crystal	symmetry	theory	result
SrYCuS$_{3}$	No. 62	r²SCAN shifted to the HSE06 gap	long-wavelength limit of the optical refractive index n$_{∞}$ 2.40; clamped-ion dielectric permittivity ε(∞) 5.78; refractive index at a wavelength of 589 nm 2.55; long-wavelength Δn 0.077; birefringence at 589 nm 0.084; direct absorption onset at α = 1 μm⁻¹ 2.87 eV
Cs$_{2}$Ge$_{4}$O$_{7}$	No. 164	DFT-r2SCAN	⟨q$_{Bader}$⟩(Cs) 0.87 e; ⟨q$_{Bader}$⟩(Ge) 1.90 e; ⟨q$_{Bader}$⟩(O) -1.33 e
RhPdPt$_{6}$	No. 123	DFT-r2SCAN	elastic stiffness constant C$_{11}$ 321 GPa; elastic stiffness constant C$_{12}$ 214 GPa; elastic stiffness constant C$_{13}$ 211 GPa; elastic stiffness constant C$_{33}$ 317 GPa; elastic stiffness constant C$_{44}$ 109 GPa; elastic stiffness constant C$_{66}$ 110 GPa
Cs$_{2}$K$_{3}$CuAs$_{2}$	No. 194	r²SCAN+rVV10	⟨q$_{Bader}$⟩(Cs) 0.63 e; ⟨q$_{Bader}$⟩(K) 0.73 e; ⟨q$_{Bader}$⟩(Cu) -0.33 e; ⟨q$_{Bader}$⟩(As) -1.56 e
Rh$_{5}$Ir$_{3}$	No. 123	DFT-r2SCAN	volume per atom 13.9 Å^3/atom
Fe$_{5}$CuAl$_{6}$	No. 65	DFT-r2SCAN	DOS at the Fermi level 0.28 per eV per atom
Na$_{2}$ZnMn$_{2}$O$_{6}$	No. 12	r²SCAN+U	magnetic moment at the Mn site 2.68 μB
FeCo14Ir	Amm2	DFT-r2SCAN	shortest Co–Co distance 2.44 Å; minimum Co–Ir interatomic distance 2.50 Å; minimum Fe–Co interatomic distance 2.50 Å
Hf3Zr2TaN6	C2/m	DFT-r2SCAN	⟨q$_{Bader}$⟩(Hf) 2.12 e; ⟨q$_{Bader}$⟩(Zr) 1.91 e; ⟨q$_{Bader}$⟩(Ta) 1.75 e; ⟨q$_{Bader}$⟩(N) -1.99 e
Cu$_{3}$InTiSe$_{4}$	No. 11	r²SCAN shifted to the HSE06 gap	calculated onset–gap separation (E$_{onset}$ − E$_{gap}$) 0.38 eV; direct absorption onset at α = 10 μm⁻¹ 2.43 eV; direct absorption coefficient at 589 nm 0.00 per μm; ideal solar cell efficiency for a 0.5 μm thick absorber with direct absorption only 14.3 %
Nb$_{2}$Cr$_{3}$B$_{4}$	No. 14	DFT-r2SCAN	4d-projected local density of states at the Fermi level per eV per niobium atom 0.39; 3d-projected local density of states at the Fermi level per eV per chromium atom 1.07; 2p-projected local density of states at the Fermi level per eV per boron atom 0.070
Cd$_{3}$BeO$_{4}$	No. 31	DFT-r2SCAN	⟨q$_{Bader}$⟩(Cd) 1.20 e; ⟨q$_{Bader}$⟩(Be) 1.76 e; ⟨q$_{Bader}$⟩(O) -1.34 e